Neutral Nb_Sn (site 2 of 2) in Sn2MoNbS8 (Pmm2, #25) (supercell size: 24 atoms) was studied in rev-vdW-DF2, where its near-Fermi-level density of states (DOS, window half-width ≈ 0.4 eV) equals 0.494 states/eV per atom.
Within PET-OMat-S (machine-learned potential), neutral Cu_i in MoTiW2Te8 (Pmm2, #25) (relative to the pure elements, supercell of 24 atoms) (remark: doubtful: it includes the strain energy of another functional's geometry) is found to have an E_f of 1.3 eV.
Within rMS-RPBEl, a (010)-oriented surface of Mo2WTa (Immm, #71) (9.0 Å slab) (remark: doubtful: it includes the strain energy of another functional's geometry) is found to have a surface energy of 3.0 J/m2.
Ga2Ru4Sc3Hf3 (I4/mmm, #139) was studied in r2SCAN+SOC, where its near-Fermi-level density of states (DOS, window half-width ≈ 0.4 eV) equals 0.279 states/eV per atom and its energy relative to the composition-weighted average of Sc3Ru2Ga and Hf3Ru2Ga in their P4/mmm forms equals -60.80 meV/atom.
The (110) surface of Ti4VPd3 (P4/mmm) (4.1 Å film) was studied in DFT (PBEsol), where its surface energy equals 2.0 J/m2.
Within hybrid DFT (HSE06), Ru_Ta in monoclinic TaBiBa2O6 (1 in every 4 substituted) (remark: doubtful: it includes the strain energy of another functional's geometry) is found to have a substitution energy E_sub of 7.3 eV.
The (111) surface of La6In2N (Fm-3m) (17.5 Å film) was studied in HISS, where its near-Fermi-level density of states (DOS, window half-width ≈ 0.2 eV) equals 0.656 states/eV per atom.
Y2LiNaF8 (Cmcm, #63) was studied in MS0 (remark: doubtful: it includes the strain energy of another functional's geometry), where its E_form equals -3.8 eV per atom.